DFT results

| Compound | Symmetry | Theory | Result |
|---|---|---|---|
| HfAuIn | F-43m | r²SCAN | band gap's slope at 300 K (by thermal expansion) -0.02 meV/K; band gap's zero point shift (by thermal expansion) -2 meV; band gap's shift at 300 K (by thermal expansion) -5 meV |
| Sr2BiAlS5 | Cmc21 | r²SCAN | elastic constant (C44) 21.3 GPa; elastic constant (C55) 36.9 GPa; elastic constant (C66) 29.6 GPa |